Crystal  System  Method  Remark  Result
F-terminated Si0.5Ge0.5(100)-(2×1) surface with one F per dimer atom  etch step (*Ge)(*GeF)(*Si)SiF + F2(g) → (*Ge)(*Si)SiF2 + *GeF2 (F2 breaking the Si-Ge dimer bond), four-coordinate silicon site, initial bond distances 1.59 Å to fluorine, 2.36 Å to silicon, 2.39 and 2.47 Å to germanium, 1.22 nm² cell  r²SCAN+rVV10  one random arrangement of the alloy  zero-point correction to the reaction energy (from the separated reactants to the product) 0.07 eV
F-terminated Si(100)-(2×1), one F per dimer atom  etch step (*Si)2(*SiF)Si• + PF5(g) → (*Si)2(*SiF)SiF + PF4(g) (the dangling bond taking F from PF5), A = 1.18 nm² per surface cell  r²SCAN+rVV10  -  zero-point correction to the reaction energy (from the separated reactants to the separated products) -0.06 eV